- brownmillerite Sr2In2O5, -1% [010] uniaxial strain: DFT-HSE06 calculated smallest direct gap 2.346 eV, energy relative to the unstrained cell 0.699 meV/atom, uniaxial stress, positive in tension -1.306 GPa
- Sn3Pb3S2Te4 [#6], -1% [100] uniaxial strain: DFT-HSE06 calculated smallest direct gap 0.331 eV
- LaBiGeN2O2 [P3m1]: WC calculated smallest direct gap 1.789 eV
- CsRbPtH4 [I-4m2], -1% uniaxial strain along [100]: DFT-r2SCAN calculated smallest direct gap 3.004 eV
- MgSn3PbSe5 [#8], ε = +1% along [001], all other strain components zero: optB88-vdW calculated smallest direct gap 0.679 eV
- CdBAsO5 [#152]: vdW-DF-C09 calculated smallest direct gap 1.587 eV
- HfZr2S5Te [#1], +1% (001) biaxial strain: LC-ωPBE calculated smallest direct gap 6.566 eV
- HfTiPtS6 [Cm], on the lattice of HfZrPtS6: r2SCAN+rVV10 calculated smallest direct gap 0.978 eV
- rhombohedral Ba2BiSbO6: r2SCAN+D3(BJ) calculated smallest direct gap 3.325 eV
- Yb2H3Br [#164]: vdW-DF-cx+U+SOC (remark: 4f levels left out) calculated smallest direct gap 2.140 eV
- 3R-AgScO2: evGW@r2SCAN calculated smallest direct gap 4.842 eV
- perovskite BiInO3 [#33]: DFT-PBEsol calculated smallest direct gap 2.918 eV
- Cu2InBS4 [#82]: GW (G0W0@HSE06) calculated smallest direct gap 2.364 eV
- beta-BaB2O4, +2% [0001] uniaxial strain: DFT (LDA) calculated smallest direct gap 4.670 eV
- BeMg3S2Se2 [#160], -2.25% biaxial strain in (10-10), no Poisson relaxation: TASK calculated smallest direct gap 4.605 eV
- Pb2CdBr6 [#162]: GLLB-SC calculated smallest direct gap 4.712 eV
- CdGeO3 [R-3c]: DFT-r2SCAN calculated smallest direct gap 1.787 eV
- CH4N2S [#14]: r2SCAN+D4 calculated smallest direct gap 4.780 eV
- HfSn2PtS8 [#10]: M08-SO calculated smallest direct gap 3.772 eV
- MgGeZnSe3 [#156], pressure: 1.5 GPa: r2SCANh calculated smallest direct gap 1.791 eV
- La3CuTiSe7 [P63]: DFT-HSE06 calculated smallest direct gap 2.324 eV
- C13H11Br2N2Sb [#8], -1% (001) biaxial strain: DD-r2SCANH calculated smallest direct gap 4.248 eV
- LuGaB2O6 [R-3], +3% biaxial strain in the (0001) plane: DFT-HSE06 calculated smallest direct gap 6.614 eV
- COTe [#160], pressure: 1 GPa: HSE06+D3 calculated smallest direct gap 3.828 eV, hole mass (harmonic mean over directions) 1.317 m_e